| Formula | Space group | System | Functional | Remark | Total magnetic moment per atom [Bohr magnetons per atom] |
|---|---|---|---|---|---|
| Sr2MnO3 | Immm, No. 71 | -1% [010] uniaxial strain | HSE | doubtful: the k-mesh, or the interpolation on it, may be too coarse | 0.61 |